With r2SCAN, we obtain for AgCuHgSiS<sub>4</sub> (I-4) an EFG asymmetry parameter η at the Hg site of 0.00, a magnitude of the Hg quadrupole coupling constant of 186 MHz, a highest pure quadrupole resonance frequency of mercury of 92.8 MHz and a zz component of the Si electric-field-gradient tensor in its principal axis system of -0.24 ×10²¹ V/m². Calculations on the 193Ir Mössbauer spectrum of NiIrS4 (P21/c) with r2SCAN yield an EFG asymmetry parameter η at the Ir site of 0.98.